DFT results

rMS-RPBEl predicts that La2Pt3InGa4 (C222) has a density of states within about 0.4 eV of the Fermi level of 0.547 states/eV per atom.
vdW-DF gives the (101) surface of CrIr (P4/mmm) (4.3 Å film) a density of states within about 0.2 eV of the Fermi level of 0.991 states/eV per atom.
PBEsol predicts that Zr3CAs (Cmcm) has a formation energy of -1.06 eV/atom.
WC gives C1 Mo1 N1 Ta1 (P$\bar{3}$m1) a density of states within about 0.4 eV of the Fermi level of 0.299 states/eV per atom.
HSEsol predicts that the (100) surface of Fe1 Ni4 Pd1 (C2/m) (15.1 Å film) has a density of states within about 0.2 eV of the Fermi level of 0.266 states/eV per atom, a spin polarisation near the Fermi level of -25.89 % and a largest spin moment on one atom of 3.470 μB.
PBEsol gives the (10$\bar{1}$0) surface of Au1 Bi2 Ni1 (P$\bar{3}$m1) (15.0 Å film) a work function of 4.17 eV.
r2SCAN gives iron incorporated on the cobalt sublattice (FeCo) (site 2 of 4) in Co8 In1 Zr3 (P3m1) (1 in 24) a density of states within about 0.4 eV of the Fermi level of 0.971 states/eV per atom, a spin polarisation near the Fermi level of -42.75 %, a net spin moment of the cell of 32.71 μB and a largest spin moment on one atom of 2.840 μB.
HSE06 gives the (100) surface of Bi3 La1 (I4/mmm) (7.1 Å film) (remark: doubtful: it includes the strain energy of another functional's geometry) a surface energy of 0.61 J/m2.